DFT (r2SCAN) run on HoRh2H2 in P6/mmm finished: volume = 12 Å³ per atom
hybrid DFT (HSE06) run on Hg2TeAt2 in P3 finished: theoretical least direct gap = 1.21 eV
DD-r2SCANH run on CaBeSiO4 in I-4 finished: excess of the least direct gap over the band gap by DD-r2SCANH = 0.16 eV
DD-r2SCANH with spin-orbit coupling run on elpasolite LaNaCs2F6 finished: excess of the least direct gap over the band gap by DD-r2SCANH = 0.23 eV